Calculated properties

* AlB₂N₃, two-dimensional (2D) nanosheet: WC EA 1.55 eV
* ordered Rb₀.₂K₀.₈F (010) surface (space group C2/m, No. 12), 7.6-Å-thick slab: r²SCAN+D4 EA 0.40 eV
* VCsSSe₂ (100) surface (space group P1̄, No. 2), 10.9-Å-thick slab: HSE06 (remark: doubtful: this k-mesh is coarse for a metal) EA 4.01 eV
* CdK₂GeO₄ (100) surface (space group I4̄, No. 82), 8.8-Å-thick slab: r2SCAN EA 3.25 eV
* Sr2SnS3 (space group C2/c), (001) surface, 11.9 Å film: r2SCAN EA 1.44 eV
* TeSe₂, two-dimensional (2D) nanosheet: SCAN+rVV10 EA 5.24 eV
* Mn₂CdBr₆ (space group P3̄1m, No. 162), two-dimensional (2D) nanosheet, 2-layer-thick film: HISS EA 3.10 eV
* BaAu2SnS4 (space group I222), (010) surface, 3.8 Å film: HSE06 EA 3.52 eV
* Li2O (space group P42/mnm), (100) surface, 10.7 Å film: r²SCAN+D4 EA 0.80 eV
* gallium monochloride (space group C2/m, No. 12), two-dimensional (2D) nanosheet, 2-layer-thick film: rVV10 EA 4.71 eV
* AlAsSiS, Ga incorporated on the Al sublattice (Ga_{Al}) in a sheet, 1 in every 12 substituted: PBEsol (remark: doubtful) EA 3.95 eV
* Sn₂Pb₃Se₅ (112̄0) surface (space group R3̄m, No. 166), 8.5-Å-thick slab: SCAN EA 3.56 eV
* LaAuAsH (space group P3m1), (11-20) surface, 8.7 Å film: r2SCAN EA 3.49 eV
* manganese(II) titanate (100) surface (space group Pnma, No. 62), 10.6-Å-thick slab: HSE06 (remark: not the ground state) EA 2.92 eV
* ordered SrAuP₀.₅As₀.₅ (112̄0) surface (space group P6̄m2, No. 187), 6.6-Å-thick slab: TASK EA 3.10 eV
* ScSeCl (space group Pmmn), sheet, 2 layers: rVV10 EA 4.83 eV
* Mg3S2Se (space group Immm), (010) surface, 10.6 Å film: r²SCAN+D4 EA 2.51 eV
* SrCa5O6 (space group C2/m), (010) surface, 15.4 Å film: r²SCAN+D3(BJ)-ATM EA 1.15 eV
* neptunium triiodide (space group Cmcm, No. 63), two-dimensional (2D) nanosheet, 1 ML: rVV10 EA 4.56 eV
* LiTlZnSe2 (space group C2/m), (010) surface, 8.3 Å film: PBEsol EA 3.08 eV
* potassium dititanate (010) surface (space group C2/m, No. 12), 3.8-Å-thick slab: PBEsol EA 1.20 eV
* lead(II) telluride, film, in (112̄0) orientation,, ~11 Å thick, outermost Pb replaced by Hg: HISS EA 4.52 eV
* BeGeN2 (space group Pna21), (010) surface, 8.9 Å film: vdW-DF2 EA 3.93 eV
* Hg₃SeTe₂ (100) surface (space group I4̄m2, No. 119), 6.8-Å-thick slab: PBEsol EA 4.39 eV
* VCdI4, neutral V-on-I antisite (next to 1 Cd and 2 V) in a sheet, 36-atom cell: HSEsol (remark: doubtful) EA 3.79 eV
* ordered Hg₀.₂₅Zn₀.₇₅S₀.₇₅Se₀.₂₅ (112̄0) surface (space group R3m, No. 160), 5.9-Å-thick slab: PBEsol EA 4.07 eV
* Mo₃Nb₂S₇Se₃, two-dimensional (2D) nanosheet: MS-PBEl (remark: doubtful) EA 5.70 eV
* YCaO₂Cl (010) surface (space group C2/m, No. 12), 3.9-Å-thick slab: r2SCAN EA 1.61 eV
* ordered Sn₀.₅Ge₀.₂₅Si₀.₂₅ (010) surface (space group Ama2, No. 40), H-passivated thin film, t = 12.1 Å: SG4 EA 4.06 eV
* RbCl₂F (110) surface (space group P4/mmm, No. 123), 14.0-Å-thick slab: r²SCAN+rVV10 EA 3.67 eV
* tin(II) sulfide (001) surface (space group P4/nmm, No. 129), 11.5-Å-thick slab: optB86b-vdW EA 3.59 eV [experiment: SnS (Pnma): electron affinity 3.65 eV (single crystal, 300 K, XPS and IPES)]
* LiBa2CuP2 (space group P-6m2), (11-20) surface, 4.3 Å film: HISS EA 1.43 eV